| Compound | Space group | Case | Theory | Remark | Highest-frequency Γ mode without LO–TO splitting [cm⁻¹] |
|---|---|---|---|---|---|
| LaFBrI | R3m | - | PET-MAD-S 1.6+D3(BJ) (machine-learned potential) | without LO-TO splitting | 280 |
| BiSb3Se6 | Pm | - | r²SCAN+D3(BJ) | without LO-TO splitting | 205 |
| NbRh | P2/m | 9 GPa | DFT (PBEsol) | without LO-TO splitting | 235 |
| strontium thioaluminate (SrAl2S4) | I422 | (110) in-plane biaxial strain of +0.8% | r²SCAN+D3(BJ) | without LO-TO splitting | 517 |
| KLaPbF6 | P3 | - | DFT (PBEsol) | without LO-TO splitting | 393 |
| B20 ruthenium monosilicide | - | (111) in-plane biaxial strain of -3% | PET-MAD-S 1.6 (machine-learned potential) | without LO-TO splitting | 433 |
| Pt6SiGe | I-42m | - | MACE-MPA-0 (machine-learned potential) | without LO-TO splitting | 358 |
| Sc4GaC2Sb | P-6m2 | - | DFT (PBEsol) | without LO-TO splitting | 548 |
| Mg2ScTaO6 | R3 | (0001) in-plane biaxial strain of +0.75% | r2SCAN meta-GGA | without LO-TO splitting | 783 |
| ScAu4 | I4/m | - | MACE-MPA-0 (machine-learned potential) | without LO-TO splitting | 187 |
| LiFeBr4 | I-4 | - | r2SCAN meta-GGA | without LO-TO splitting | 303 |
| IrRhPt10 | C2/m | - | DFT (PBEsol) | without LO-TO splitting | 211 |